With PET-OMat-S (machine-learned potential), we obtain for Rb₂TiWN₄ [I4̄] (under biaxial strain of +2% in the (001) plane, other dimensions fixed) a strain energy Es of 5.355 meV per atom and an average in-plane stress (tensile positive) of 2.103 GPa. Calculations on Al₂NAs [R3̄m] with DFT (PBEsol) yield a formation energy per atom of -0.25 eV/atom.